Calculated properties

Calculations on the point defect Sb(B) in boron nitride (F-43m) (charge +1, 1 unpaired electron) with r²SCAN yield a nearest-neighbor Sb–N distance (3 N atoms) of 1.91 Å, a harmonic antimony–nitrogen stretch constant for the 3 closest nitrogen atoms of 25.4 eV/Å², a distance between Sb and its 4th closest N neighbour of 1.93 Å and a spring constant along the line from antimony to the 4th closest nitrogen atom of 25.7 eV/Å².
Calculations on Sb on In's site in wurtzite InN (P63mc) (charge +2) with HSE06 yield a nearest-neighbor Sb–N distance (4 N atoms) of 2.02 Å and a harmonic antimony–nitrogen stretch constant for the 4 closest nitrogen atoms of 12.7 eV/Å².